Calculations on a 4-atom magnesium nucleus on clean θ-TaN(0001) (Ta-terminated) (unreacted with the surface) with DFT-PBEsol (remark: the same calculation in r2SCAN+rVV10 missed its lab check; the heaped form may be barely stable, or a saddle) yield an energy of the heaped or upright form less the flat-lying form of 1.60 eV. Calculations on a Pt–C defect pair (Pt_{Si}–Cᵢ) in Si (net spin 0 μB at charge 0 and 1 μB at charge -1, in a metastable form at charge -1) with DD-r2SCAN (remark: the same atoms are lower as another defect; the spin is unsure; such values missed their lab check) yield an emission width at 0 K (electron capture at charge 0) of 0.09 eV and an emission width at 0 K (hole capture at charge -1) of 0.08 eV. With DFT-r2SCAN, we obtain for interstitial O near the interface of amorphous La2O3 on amorphous SiO2 (4.8 Å into the amorphous SiO2 from interface 2, bonded to 1 O + 1 Si at charge 0, bonded to 2 Si at charge -2) (remark: one site in one model; includes a wider rearrangement of the stack; the defect moves or rebonds away from this site; not converged with the cell's size; its depth differs with its charge; the same calculation in HSE06 missed its lab check) an effective correlation energy U (charge -1) of -1.95 eV. With r2SCAN+rVV10, we obtain for the band of the torsion of SiH bonded to Ge (mixed with the bend of H bonded to Ge and Si; one mode per cell) at the reacting site after the step SiH3* → SiH* + H2(g) (at two bonded surface atoms (Ge-SiH3 and Ge-H)) on otherwise H-covered Ge(110) (1.4 nm² cell) (remark: not checked against measurements; the product may have lower forms) an infrared intensity (per cell, field normal to the surface) of 0.2 km/mol. With r2SCAN on PBEsol geometries, we obtain for Pd randomly substituted for Ni in NiAl [#221] (25.0 per 100 lattice sites, or 50% of the Ni sites) a density of states at the Fermi level of 0.34 states/(eV atom). With transition-state theory on PBEsol with r2SCAN+rVV10's prefactor, we obtain for a single Pd adatom at a square-microfacet (A-type) step on the Re(0001) surface (remark: the same calculation in r2SCAN+rVV10 missed its lab check on barriers) a rate per path of hopping along the step's foot (25 °C) of 0.041 s⁻¹, a rate per path of hopping along the step's foot (100 °C) of 26 s⁻¹, a rate per path of hopping along the step's foot (250 °C) of 43000 s⁻¹ and a rate per path of hopping along the step's foot (400 °C) of 2.6e+06 s⁻¹. With DFT-r2SCAN, we obtain for a near-interface oxygen vacancy in the HfO₂/In-terminated InP(001) stack (3.3 Å into the amorphous HfO2 from interface 1, the upper cation-terminated (001) face of InP against HfO2, at a site bonded to 4 Hf) (remark: one site in one model; shallow levels aren't counted; a lower structure may be missing) a stable charge across the gap of InP of 2 e. Calculations on H interstitial close to the Ge(111)/GeO₂ interface (2.9 Å into the Ge from interface 1, bonded to 1 Ge at charge +1, bonded to 1 Ge at charge -1) with DFT-HSE06 (remark: one site in one model; its depth differs with its charge; this method missed its lab check) yield an effective correlation energy U (charge 0) of 0.00 eV. With optB88-vdW on rev-vdW-DF2 geometries, we obtain for an ordered monolayer of the phosphonic acid C18H39O3P (R-PO(OH)2 → RPO3H* + ½ H2, R = octadecyl) on clean platinum (111) surface (remark: this kind of calculation missed its lab check; at one density or more, includes a rearrangement of the surface) a packing density with the lowest energy per molecule (out of 3.75, 4.28 and 5) of 3.75 molecules/nm². With r2SCAN+rVV10, we obtain for the band of the symmetric C-H stretch of CH3 bonded to In (2 modes per cell) at the reacting site after the step O-SiMe3* + InMe3 → O-InMe2* + SiMe4 (earlier: SiMe3(NMe2) binds at O-H and loses NMe2 as HNMe2) on OH-terminated α-cristobalite SiO₂(101) with 4.9 single Si-OH groups per nm² (1.6 nm² cell) (remark: the product may have lower forms) a mean length of the stretching bonds of 1.091 Å and a Cartesian force constant between the bond's two atoms (along the bond) of 30.9 eV/Å². Calculations on C interstitial near the interface of SiO₂ on the (0001) and (000-1) faces of 4H-SiC, model 3 (3.6 Å into the 4H-SiC from interface 2, the C face, (000-1), of 4H-SiC against SiO2, bonded to 1 C + 3 Si at charge +2, bonded to 1 C + 3 Si at charge -2) with TASK (remark: one site in one model; shallow levels aren't counted; includes a wider rearrangement of the stack; its depth differs with its charge) yield a stable charge with the Fermi level at the VBM of 4H-SiC of 2 e and a stable charge with the Fermi level at the CBM of 4H-SiC of -2 e. With DFT-HSE06, we obtain for P on Si's site next to a vacancy of O in ZrSiO4 [I41/amd] (charge 0, spin 1/2, about Cs symmetry, nucleus: P with 3 O at 1.60 to 1.63 Å, part of the defect, 3.08 Å from the atom with the most spin) (remark: the isotropic part lacks core polarization) a principal ³¹P hyperfine value (smallest in size) of 914 MHz, a principal ³¹P hyperfine value (middle in size) of 931 MHz and a principal ³¹P hyperfine value (largest in size) of 990 MHz. With r2SCAN on HSE06 geometries, we obtain for a Ge–Li defect pair (Ge_{Al}–Li_{Al}) in AlN (charge +1, spin 1, about C1 symmetry, nucleus: Al with 4 N at 1.87 to 1.89 Å, 1.89 Å from the atom with the most spin, mean of 2 alike) (remark: the ground state is unsure) a quadrupole coupling eQVzz/h of ²⁷Al of 3.84 MHz and a net spin on the atom (in its Voronoi cell) of -0.003 electrons. Calculations on B–O scission by H₃PO₄(aq) + H₃O⁺(aq) in borosilicate glass modeled as the B(OH)₂–OSi(OH)₃ cluster (3 further explicit waters, etchant at 1 mol/L, its parts already together, associative path) with ωB97M-V/SMD//B3LYP-D4 (remark: this method missed its lab check) yield a Gibbs energy of the reactant complex relative to the separated reactants (25 °C) of 22.2 kJ/mol, a Gibbs energy of the first transition state relative to the separated reactants (B-O forms, 25 °C) of 53.9 kJ/mol, a Gibbs energy of the first intermediate relative to the separated reactants (adduct, 25 °C) of 42.3 kJ/mol, a Gibbs energy of the second intermediate relative to the separated reactants (adduct, 25 °C) of 63.0 kJ/mol and a Gibbs energy of the product complex relative to the separated reactants (25 °C) of 41.7 kJ/mol. With PBEsol + non-self-consistent spin-orbit coupling on rescaled r2SCAN geometries, we obtain for a freestanding 1.25 nm thick membrane with (101) surface orientation, made of IrSi [#62] (18 atomic layers, both faces Ir-terminated and cut 0.21 Å above the next Si layer) (remark: functionals differ widely on its moments) a density of states at the Fermi level of 0.590 states/(eV atom). Calculations on a surface Zn atom (bonded to 4 O; 1.2 Å below the adsorbate-free surface's top heavy atom) beside intact adsorbed iPrOH on hydroxylated (0001) slab of wurtzite ZnO (bridging OH: 5.6 nm⁻²) (coverage 0.92 per nm²) with HSE06 ΔSCF on r2SCAN+rVV10 geometries (remark: the slab has an unscreened polarization field; the slab's own field lowers the top's lines by roughly 0.2 eV against the substrate's; its calibration, in a metal, may not carry over; at best metastable, as a reacted form is lower; a bond of the surface opens) yield a core-level Zn 2p3/2 binding energy (from the vacuum level of the adsorbate-free surface, calibrated to one measured line) of 1024.27 eV. Calculations on Mn on Mg's site in MgAl2O4 spinel [Fd-3m] with DFT-HSE06 (remark: this method missed its lab check) yield a highest stable charge of 3 e and a lowest stable charge of 0.00 e. With r2SCAN+rVV10 on rescaled r2SCAN geometries, we obtain for He trapped at a vacancy of Nb in NbAl3 [I4/mmm] (remark: not checked against measurements) a log10 of the vacancies per host atom needed to trap half of the He (100 °C) of -40.0, a log10 of the vacancies per host atom needed to trap half of the He (400 °C) of -22.5 and a log10 of the vacancies per host atom needed to trap half of the He (800 °C) of -14.3. With RPBE on rescaled r2SCAN geometries, we obtain for P trapped at a vacancy of N in HfN [Fm-3m] (P next to 6 Hf) (remark: not checked against measurements; the small cell strains the interstitial, raising its energy) a binding energy of interstitial P to the vacancy (positive if they attract, without zero-point energy) of 5.41 eV and a binding energy of interstitial P to the vacancy (positive if they attract, with zero-point energy from r2SCAN) of 5.41 eV. With DFT-r2SCAN, we obtain for vacancy-mediated migration of Y in Pd₂Si [#189] (on Pd's site, paired with a vacancy of Pd) a Bader charge of Y (in the lowest state) of 1.74 e, a magnetic moment of Y (in the lowest state) of 0 μB, a relaxation volume (in the lowest state) of 4.7 Å³, a shortest Y-Pd distance (in the lowest state) of 2.84 Å and a shortest Y-Si distance (in the lowest state) of 2.92 Å. With DFT-HSE06, we obtain for interstitial oxygen near the interface between amorphous HfO₂ and the underlying amorphous In₂O₃ (1.1 Å into the amorphous In2O3 from interface 2, bonded to 2 In + 1 O at charge +2, bonded to 1 Hf + 3 In at charge -2) (remark: one site in one model; the defect moves or rebonds away from this site) a net spin moment (charge state 0) of 0.00 μB, a length of the O atom's shortest bond, to In (charge state 0) of 2.059 Å and an intrinsic atomic orbital (IAO) charge of the O atom (charge state 0) of -0.81 e. With PBEsol on r2SCAN geometries, we obtain for the phosphorus recoil atom in GaP [#216] (bonded to 4 Ga, 144-atom cell at 0 K, kicked along [0.17 -1 0.01], 48° from pointing at a bonded neighbour, on a line that passes 1.6 Å from the Ga atom 4.2 Å ahead, one trajectory after a recoil of 17.2 eV) (remark: not checked against measurements) a potential energy over the perfect crystal's (at the trajectory's highest frame) of 11.71 eV. Calculations on an O atom (bonded to 4 Ga; 3.84 Å from the defect) at interstitial H (charge -1; as a hydroxyl; nearest metals Zn at 2.3 Å, Ga at 2.3 Å, Ga at 2.4 Å, Ga at 2.7 Å and Ga at 3.0 Å) in gallium zinc oxide (amorphous, 5 Ga per 1 Zn) with DFT-r2SCAN (remark: such values missed their lab check; a learned potential made the glass; metals trap two of the electrons; includes a lasting rearrangement of the glass) yield a quadrupole coupling C_Q of ¹⁷O of 2.06 MHz and a field-gradient asymmetry η of 0.67. With r2SCAN+rVV10 + harmonic transition-state theory on rescaled rev-vdW-DF2 geometries and vibrations, we obtain for F penetration into Rh(110) (1.6 F atoms/nm², from its most stable site up to 2.15 Å deep to that 2.15 to 4.3 Å deep) (remark: not checked against measurements; a host atom moved far off its site) a log10 of the rate constant in s⁻¹ (200 °C) of -1.8, a log10 of the rate constant in s⁻¹ (300 °C) of 0.7 and a log10 of the rate constant in s⁻¹ (400 °C) of 2.4.